Q: What does r²SCAN ΔSCF on HSE06 geometries give for a Si atom (bonded to 1 O at 1.64 Å and 3 Si at 2.35 to 2.38 Å; bonded to the added O; 1.1 Å into the Si from the interface) at an N dangling bond (backed by two Si) with O in place of the N (charge 0; 0.1 Å into the amorphous SiO2 from the interface) in a stack of nitrided SiO2 film on the Si(110) substrate (remark: atoms' shifts narrowly missed their lab check; one small model of the interface; the frozen core made Si's shifts 12% too large in test molecules)?
A: The ΔBE(Si 2p) vs. the interior mean of defect-free Si is 0.76 eV.

Task: estimate the HISS + transition-state theory with r²SCAN prefactors result for an O vacancy holding one H in amorphous In-Ti oxide (In:Ti = 5:1) (mean over sites) (remark: a learned potential made the glass; not checked against measurements; in r2SCAN it would probably ionise first at some sites).
Answer: order of magnitude (log10) of the per-second rate of the lowest-barrier hop from H on metal to hydroxyl at 100 °C, charge +1 -3.3, order of magnitude (log10) of the per-second rate of the lowest-barrier hop from H on metal to hydroxyl at 250 °C, charge +1 1.4 and order of magnitude (log10) of the per-second rate of the lowest-barrier hop from H on metal to hydroxyl at 400 °C, charge +1 4.1